Computed values

compound; space group; case; functional; remark; energy of substitution [eV]
monoclinic Sc3SiTe2; C2/m, No. 12; I_{Te} (site 2 of 3), 1 of 12 replaced; r2SCAN+SOC; doubtful: it includes the strain energy of another functional's geometry; 0.79